DFT results

HSEsol predicts that ordered Sr0.25Ca0.75NiS2O8 (C2) has a calculated bandgap of 5.5 eV.
r²SCAN predicts that CeCoGa (C2/m) has a bulk modulus K of 91 GPa.